Calculated properties

When the N_Si–Au_Si pair in Si (charge -1, spin 1/2, about Cs symmetry, nucleus: Au with 3 Si at 2.36 to 2.38 Å, part of the defect and with the most spin) is calculated with DD-PBE0 on HSE06 geometries, the net spin within the atom's Voronoi cell is 0.194 electrons.
We ran DD-PBE0 on HSE06 geometries on the V_C–B_Si pair in 4H-SiC (4H polytype, charge 0, spin 1/2, on the hexagonal site of C and the quasi-cubic site of Si, about Cs symmetry, nucleus: Si with 3 C at 1.88 Å, with the most spin) and found that its net spin within the atom's Voronoi cell is 0.392 electrons.